r²SCAN predicts that β-Ge3N4 has a volume of 12.3 Å³/atom.